Calculated properties

tetragonal Ba(OH)Br·2H2O [No. 129], hole transport by HSE06 + spin-orbit coupling => peak thermoelectric power factor per relaxation time at 300 K 8.8 ×10¹⁰ W/(m K² s), peak thermoelectric power factor per relaxation time at 600 K 16 ×10¹⁰ W/(m K² s), peak thermoelectric power factor per relaxation time at 900 K 18 ×10¹⁰ W/(m K² s)